At the DFT (r2SCAN) level, a Zn atom (bonded to 4 O; 3.22 Å from the defect) at an O vacancy holding one H (charge +1; as H on metal; the missing O was bonded to 1 Ga and 3 Zn; nearest metals Zn at 1.8 Å, Zn at 1.9 Å, Zn at 2.8 Å, Ga at 3.0 Å and Zn at 3.2 Å) in a-Ga-Zn-O (cation ratio Ga:Zn = 1:2) (remark: not checked against measurements; a learned potential made the glass; includes a lasting rearrangement of the glass; without the cell's charged background, about 0.2 eV higher per unit of positive charge; with the core hole its sign may differ) shows an initial-state Zn 1s binding-energy shift (relative to its element's mean in the defect-free film) of -0.15 eV and an initial-state Zn 1s binding-energy shift (relative to the same atom without the defect) of -0.03 eV.

According to DFT (r2SCAN), a Zn atom (bonded to 5 O; to 4 O without the defect; 3.90 Å from the defect) at an O vacancy (charge +2; the missing O was bonded to 2 In and 2 Zn; nearest metals In at 2.4 Å, Zn at 2.5 Å, Zn at 2.7 Å, In at 2.8 Å and Zn at 2.9 Å) in a-In-Zn-O (cation ratio In:Zn = 1:2) (remark: not checked against measurements; a learned potential made the glass; includes a lasting rearrangement of the glass; without the cell's charged background, about 0.2 eV higher per unit of positive charge; with the core hole its sign may differ) has an initial-state Zn 1s binding-energy shift (relative to its element's mean in the defect-free film) of -0.15 eV and an initial-state Zn 1s binding-energy shift (relative to the same atom without the defect) of 0.14 eV.